Compound; Symmetry; Case; Method; Nuclear quadrupole coupling constant (NQCC) of gallium-69 [MHz]; Spin density integrated over the atom's Voronoi cell [electrons]
wurtzite gallium mononitride; P63mc, No. 186; B_Ga-N_i pair, charge +2, spin 1/2, about Cs symmetry, nucleus: Ga with 4 N at 1.91 to 2.00 Å, 2.78 Å from the atom with the most spin, mean of 4 alike; r²SCAN on HSE06 geometries; 30.6; 0.022